DFT results

(101) surface of α-cristobalite SiO2 with a single-silanol density of 4.9 nm⁻², surface O atom (bonded to Si, and to Bi of the adsorbate; 0.4 Å below the adsorbate-free surface's top heavy atom) beside the adsorbed product of the step O-BiCl2* + Sb(SiMe3)3 → O-BiCl(Sb(SiMe3)2)* + SiMe3Cl (earlier: BiCl3 binds at O-H and loses Cl as HCl), surface concentration Γ = 0.61 nm⁻² / HSE06 ΔSCF on r2SCAN+rVV10 geometries (remark: its lab check passed, but had no case like this; the product may have lower forms; less sure, as electrons probably drifted into a level that the hole pulls down) / BE(O 1s) relative to E_vac of the surface prior to adsorption (single-line experimental calibration): 536.22 eV / XPS chemical shift of O 1s from the substrate component: -1.73 eV
the gas-phase ion-pair formation e⁻ + CrO2Et2 → Cr(O)Et2⁺ (rearranged) + O⁻ + e⁻ / r2SCAN-D4//ωB97X-D3(BJ) (remark: not checked against measurements; the double hybrid and the other functionals disagree) / thermochemical threshold at 0 K: 11.32 eV
the third transition state in the aqueous cleavage of the Ge-Ge bond of Ge(GeH3)(OH)2-GeH3 (a cluster model of germanium) by F⁻, 4 further explicit waters, etchant at 1 mol/L, associative path; at this point: H transfer / ωB97M-V/SMD//B3LYP-D4 / q_IAO(central Ge): 1.35 e / charge of the departing Ge atom in the intrinsic atomic orbital basis: -0.10 e
hydroxylated monoclinic HfO2(-111), with 2.3 terminal OH and 2.3 bridging OH per nm², O atom (in C5CrO5; bonded to C; O-C 1.15 Å) of the adsorbed product of the step Cr(CO)6 → Cr(CO)5* + CO, coverage 0.76 per nm² / r2SCAN on r2SCAN+rVV10 geometries (remark: the product may have lower forms; less sure, as electrons probably drifted into a level that the hole pulls down) / Q_Bader of O (final state, incl. core-hole charge): -0.68 e / screening electrons gained by the adsorbate with the core hole (Bader count, which overstates charge transfer): 0.15
Al(CH3)/NiAl(100) adlayer system with Al termination, slab cell with a surface area of 1.0 nm² / optB88-vdW//rev-vdW-DF2 (remark: not checked against measurements) / adsorbate formation energy averaged over the layer, 9.0 nm⁻², with chemical potentials set by Al(s), CH4(g) and H2(g): -0.09 eV / adsorbate formation energy averaged over the layer, 10.0 nm⁻², with chemical potentials set by Al(s), CH4(g) and H2(g): 0.14 eV
aqueous cleavage of the Si-O bond of Si(OH)3-OC(O)CH3 (a cluster model of deposited SiO2) by acid hydrolysis with H3O⁺, extra explicit waters: 3, etchant: 1 M, mechanism: associative / ωB97M-V/SMD//B3LYP-D4 (remark: this method missed its lab check; the change with temperature is unreliable; probably too high, as the hydronium must stay beside the bond) / Gibbs free energy barrier at 80 °C (largest rise from the reactants or any preceding minimum): 71.9 kJ/mol / base-10 logarithm of the per-bond Eyring rate in s⁻¹ at 80 °C and an etchant concentration of 1 mol L⁻¹: 2.2 / Gibbs free energy barrier at 160 °C (largest rise from the reactants or any preceding minimum): 89.3 kJ/mol / base-10 logarithm of the per-bond Eyring rate in s⁻¹ at 160 °C and an etchant concentration of 1 mol L⁻¹: 2.2
gas-phase protolysis Cu(P(CH3)3)Cp + HI → Cu(P(CH3)3)I + CpH / transition-state theory with Eckart tunneling on PW6B95-D3(BJ)//ωB97X-D3(BJ) (remark: the same calculation in ωB97M-V missed its lab check on rates) / log10 of the high-pressure-limit rate constant (cm³ molecule⁻¹ s⁻¹) at 100 °C: -14.7 / log10 of the high-pressure-limit rate constant (cm³ molecule⁻¹ s⁻¹) at 200 °C: -14.5 / log10 of the high-pressure-limit rate constant (cm³ molecule⁻¹ s⁻¹) at 300 °C: -14.4 / log10 of the high-pressure-limit rate constant (cm³ molecule⁻¹ s⁻¹) at 400 °C: -14.3
orthorhombic hafnium disilicide (Cmcm, orthorhombic), suspended (010)-oriented film, 0.97 nm in thickness,, [001] transport at 300 K, 6 atomic layers, two Si-terminated surfaces with an as-cut outer Si–Hf interlayer distance of 2.10 Å / PBEsol + non-self-consistent spin-orbit coupling on rescaled r2SCAN geometries (remark: not checked against measurements) / ballistic electrical conductance per unit width with a rigid -0.2 eV shift of the Fermi level: 9.88 G₀/nm / ballistic electrical conductance per unit width with a rigid -0.1 eV shift of the Fermi level: 10.2 G₀/nm / ballistic electrical conductance per unit width with a rigid +0.1 eV shift of the Fermi level: 8.65 G₀/nm / ballistic electrical conductance per unit width with a rigid +0.2 eV shift of the Fermi level: 7.43 G₀/nm
interstitial hydrogen in amorphous indium niobium oxide (In:Nb = 5:1), electron chemical potential at the CBM, ½H2 as the reservoir / DD-PBE0 (remark: a learned potential made the glass; not checked against measurements; single trapped electrons weren't searched, and may be lower in hybrids) / standard deviation of the formation energy over sites, charge state +1: 0.22 eV / std. dev. of ΔE_f among defect sites (charge state -1, only hydride sites kept at -1): 0.25 eV
cubic calcium fluoride, Ga_i migration, path: the lowest for long-range travel, charge +1 / r²SCAN (remark: not checked against measurements) / diffusion barrier: 1.62 eV
180° domain wall on (11-20) in R3c LiTaO3, Y DW, biaxial strain ⊥ P_s: +3% / LDA on r2SCAN+rVV10 geometries (remark: not checked against measurements) / DW energy: 50.2 mJ/m² / Peierls barrier of the domain wall per unit area: 16.4 mJ/m²
In vacancy near the interface of HfO2 on an In-terminated InAs(001) surface, 6.7 Å into the InAs from interface 2, the lower cation-terminated (001) face of InAs against HfO2, at a site bonded to 4 As / TASK (remark: one site in one model; a metastable level in HSE06; the defect moves or rebonds away from this site; a broken-symmetry spin state; the same calculation in HSE06 missed its lab check) / energy of the 0/-1 transition level relative to the valence-band edge of InAs: 0.50 eV
4H-SiC(0001) with bilayer-height steps and H termination away from the reaction site, reaction H(g) + NH2* → NH* + H2(g) (abstraction by a radical) at a surface C atom at a step's edge, with an H-terminated C neighbour, 2.62 nm² supercell / RPBE//r2SCAN+rVV10 (remark: not checked against measurements) / E_ads before reaction (negative = bound): 0.01 eV / ΔE_rxn from the separated reactants to the adsorbed products, prior to desorption: -0.73 eV / desorption energy E_des (gaseous product): -0.02 eV
reaction cyclo[CCCHCHCHCH]* → CCHCHCHCHC* on Mo/Si-terminated tetragonal MoSi2(110) / harmonic transition-state theory on r2SCAN+rVV10//rev-vdW-DF2 (remark: the same calculation in rev-vdW-DF2 missed its lab check on barriers) / log10(k_f/s⁻¹) at 200 °C: -9.1 / log10(k_f/s⁻¹) at 300 °C: -5.2 / log10(k_f/s⁻¹) at 400 °C: -2.4 / log10(k_rev/s⁻¹) at 300 °C: -7.3
clean Ge(100)-p(2×2) surface with asymmetric dimers, O atom (bonded to 2 Ge of the surface) of adsorbed atomic O, surface concentration Γ = 0.78 nm⁻² / r2SCAN on r2SCAN+rVV10 geometries (remark: a bond of the surface opens) / ground-state Bader charge of O: -1.24 e / Q_Bader of O (final state, incl. core-hole charge): -0.78 e / screening electrons gained by the adsorbate with the core hole (Bader count, which overstates charge transfer): 0.54
bare Cu(111), O atom (bonded to C; O-C 1.16 Å; one of 3 alike) of intact adsorbed Ni(CO)4, coverage 1.14 per nm² / r2SCAN+rVV10 / vertical offset Δz from the highest non-H atom of the pre-adsorption surface: 2.8 Å
hexagonal vanadium disilicide (P6222, hexagonal), bound B–vacancy pair, with the vacancy on the V site,, B coordinated by 4 Si and 3 V / r²SCAN / shortest B-Si interatomic distance: 1.93 Å / shortest B-V interatomic distance: 2.42 Å / separation between B and the nearest non-vacant Si site of the ideal lattice: 1.59 Å / off-centre distance of B from the nearest V vacancy site: 2.6 Å
the gas-phase ion-pair formation e⁻ + Nb(O)Et3 → NbEt3⁺ + O⁻ + e⁻ / ωB97M-V//ωB97X-D3(BJ) (remark: not checked against measurements) / thermochemical threshold at 0 K: 11.72 eV
layered hexagonal (held flat) AlN with Mg on 25% of the cation sites and Zr on 25% of the cation sites, with the dopants confined to every second basal plane, stress-free, Al24Mg12Zr12N48 cell / r²SCAN (remark: not checked against measurements) / lattice parameter a: 3.503 Å / lattice constant c: 4.395 Å
clean AlN(10-10) surface, surface Al atom (bonded to 3 N, and to F of the adsorbate; 0.1 Å below the adsorbate-free surface's top heavy atom) beside intact adsorbed hexafluorobutadiene, surface concentration Γ = 1.08 nm⁻² / PBEsol ΔSCF on r2SCAN+rVV10 geometries (remark: its lab check passed, but had no case like this; its calibration, in a metal, may not carry over; at best metastable, as a reacted form is lower) / BE(Al 2p3/2) relative to E_vac of the surface prior to adsorption (single-line experimental calibration): 78.20 eV
calcium- and hafnium-codoped wurtzite AlN, with 8.33% and 8.33% of cation sites occupied, respectively, biaxially strained (-1%) (0001) film, single Al40Ca4Hf4N48 SQS, coherent polarization reversal through the layered hexagonal phase / GGA-PBEsol (remark: the same calculation in r2SCAN+rVV10 missed its lab check; real films switch at far lower fields) / forward intrinsic coercive field (maximum-slope estimate from the switching path): 32.4 MV/cm / E_c,int from the path's maximum slope, backward direction: 31.0 MV/cm
polar o-phase (Pca21) Hf0.5Zr0.5O2 (001) film with 6 layers of metal ions and vacuum on both sides, polar axis c, Hf and Zr in alternate planes, 1×2 cell, with 2 × (OH⁻ added on the positive face and H⁺ added on the negative face), doped with 1 Ta for Hf and 1 N for O per 53 Å² cell, dopants in the outermost cation layer at the polarization's negative face / r2SCAN+rVV10 (remark: not checked against measurements) / average effective coordination number of Ta: 5.3 / mean tantalum bond length ⟨d⟩: 1.976 Å / mean Ta Bader charge: 2.89 e / mean number of cations bound to NH2: 2 / mean bond length of NH2: 2.39 Å / mean Bader charge of NH2: -0.65 e
gas-phase abstraction Pt(MeCp)(CH3)3 + CF3 → Pt(cyclo[C(CH2)CHCHCHCH])(CH3)3 + CHF3 / PW6B95-D3(BJ)//ωB97X-D3(BJ) (remark: the same calculation in ωB97M-V missed its lab check on activation energies) / Δ‡H at 298 K (doublet PES, referenced to separated reactants): 22.0 kJ/mol
the reaction SiH2I2* → SiHI2* + H* on Si-terminated Mo3Si(110) precovered with 5.9 I per nm², 1.35 nm² cell / rev-vdW-DF2 (remark: not checked against measurements; the layer rearranges into a higher form than its reference, and a lower one may exist) / reaction energy with each species adsorbed separately: 0.57 eV